First-principles data

| crystal | space group | case | theory | ionization potential [eV] |
|---|---|---|---|---|
| rhombohedral CoRhSe3 | R-3, rhombohedral | (0001) surface, NM calculation | r2SCAN+rVV10 | 5.48 |
| orthorhombic dicalcium silicide | - | (001) surface | r2SCAN meta-GGA | 2.67 |
| tetragonal ZnBiSb | P4_12_12, tetragonal | (001) surface | r2SCAN+rVV10 | 4.35 |
| rhombohedral Pb2TeI2 | R-3m, rhombohedral | (0001) surface | r2SCAN+rVV10 | 6.13 |
| Ba2Sn | C2/m | (100) surface | r2SCAN meta-GGA | 2.01 |
| Ge3As4 | I-42m | (001) surface | r2SCAN meta-GGA | 5.07 |
| BiCuOSe | P4/nmm | (102) surface | r2SCAN+rVV10 | 4.09 |
| orthorhombic Ga3GeSbAs2 | Imm2, orthorhombic | (010) surface | r2SCAN+rVV10 | 4.59 |
| Ge3SiS8 | P21/m | (001) surface | r2SCAN+rVV10 | 6.32 |
| YInO3 | R-3 | (01-12) surface | r2SCAN+rVV10 | 5.30 |
| Mg2ZrTa2O9 | R-3c | (10-14) surface | r2SCAN meta-GGA | 6.92 |
| Cs2SnBr2F2 | Pnma | (010) surface | r2SCAN meta-GGA | 5.70 |
| orthorhombic vanadium monoxide | Pmmn, orthorhombic | (101) surface | r2SCAN meta-GGA | 1.98 |
| orthorhombic BeSiP2 | C222, orthorhombic | (101) surface | r2SCAN meta-GGA | 5.82 |
| monoclinic lithium triniobate | P2_1/c, monoclinic | (001) surface | r2SCAN meta-GGA | 8.82 |
| orthorhombic lanthanum titanium oxynitride | Ima2, orthorhombic | (010) surface | r2SCAN meta-GGA | 5.10 |
| GeSiBr | P63/mmc | (0001) surface | r2SCAN meta-GGA | 5.31 |
| orthorhombic Ti2PoO6 | Pbcn, orthorhombic | (310) surface | r2SCAN meta-GGA | 6.78 |
| rhombohedral Cu2Be13Te14 | R3m, rhombohedral | (11-20) surface | r2SCAN+rVV10 | 4.37 |
| rhombohedral tin sesquiselenide | R-3, rhombohedral | (0001) surface | r2SCAN meta-GGA | 5.07 |
| cubic Cs2LiScF6 | Fm-3m, cubic | (111) surface | r2SCAN meta-GGA | 7.16 |
| tetragonal B2AsP | I-42d, tetragonal | (100) surface | r2SCAN meta-GGA | 5.26 |
| tetragonal LaTh2CuAs4 | I-42d, tetragonal | (110) surface | r2SCAN meta-GGA | 4.60 |
| tetragonal aluminum antimonate | I4_1md, tetragonal | (100) surface | r2SCAN meta-GGA | 7.95 |